Formula & Space group & System & Method & Remark & Calculated maximum gap around the Fermi energy [eV] \\
\hline
CuSO4 & - & sheet & HSEsol & doubtful & 3.368 \\
potassium hexachlorocadmate & R-3c, #167 & point defect Cd_i (q = 0), calculated in a cell of 44 atoms & hybrid DFT (HSE06) & doubtful & 2.892 \\